{"formula": "Fe2TmSi2", "sg": "I4/mmm", "xc": "MS-B86bl", "remark": "doubtful", "mean atomic volume [Å³/atom]": 14.7}